HSE06 hybrid DFT predicts that the (112̄0) LaP₂Pt₂Sr surface (space group P3̄m1, #164) (thickness t = 6.2 Å) (remark: doubtful: it includes the strain energy of another functional's geometry) has a γ_surf of 1.23 J/m^2. HSE06 hybrid DFT gives the (1 0 0) orthorhombic LaO₃Ti surface (thickness t = 11.2 Å) a theoretical E_g of 0.00 eV. When bulk LaO3Ti (orthorhombic perovskite, Pnma) is measured, the band gap is 0.2 eV (Mott gap). HSEsol+SOC predicts that the (010) surface of K4ThO4 (space group C2/m) (7.5 Å film) has an IP of 3.42 eV. DFT (PBEsol) gives Cr_Cu (site 1 of 2) in kesterite-type Cu₂Se₄SnZn (1 out of 8) (remark: doubtful: the moment doesn't fit the electron count, so bands are partly filled on this k-mesh) a total spin moment per cell of 4.63 Bohr magnetons and a maximum site-projected spin moment of 3.396 Bohr magnetons.